DFT results

| Compound | Space group | Theory | Remark | Result | measured |
|---|---|---|---|---|---|
| B incorporated in Si(001) at ε = +3% under As exposure with Δμ(As) = −0.08 eV | - | r²SCAN | - | chemical potential for surface clearing -0.908 eV; surface stress (mean) 2.01 N/m; distance to the nearest phase boundary 0.77 eV; energy change upon segregation ΔE_seg 0.102 eV | - |
| monoclinic Li₅ScO₄ | P2/m | DFT (r2SCAN) | - | atomic volume 9 Å^3/atom | - |
| fluorite-type PtIn₂ | - | DFT (PBE) | - | enthalpy of formation -0.5 eV/atom | - |
| HfIrSi | Pnma | DFT (r2SCAN) | - | atomic volume 16 Å^3/atom | - |
| cubic antiperovskite Ca₃AuN(110) surface | - | DFT (PBE) | - | vacuum work function 2.6 eV | - |
| as-grown Ge:Ga (Ga concentration 10^20.2 cm⁻³, growth at 900 °C) | - | r²SCAN | an upper limit | log10 of the compensating charge density in cm⁻³ 12 | - |
| layered perovskite K₂MgF₄ | - | DFT (r2SCAN) | - | ρ 2.88 g/cc; energy relative to competing phases -3 meV atom⁻¹; atomisation energy per atom 4.39 eV/atom | density = 2.88 g/cm³ (pycnometry) |
| Pt3Cu2Zn | Cmmm | DFT (r2SCAN) | - | enthalpy of formation -0.3 eV/atom | - |